Computed values

Cu1 Te2 Y1 (P3m1), biaxial ε$_∥$ = +1.2%, (10-10) plane by PET-MAD-S 1.6+D3(BJ) (machine-learned potential) (remark: without LO-TO splitting) → highest optical phonon frequency at Γ 190 1/cm